First-principles data

formula & symmetry & case & method & DOS within ~0.4 eV of E$_{F}$ [states/eV per atom] \\
\hline
WRh$_{3}$ & P6$_{3}$/mmc & Rh-site Sr, 8.33% Sr doping & AM05 & 0.797 \\
rock-salt GaTe & - & - & DFT (LDA) & 0.394 \\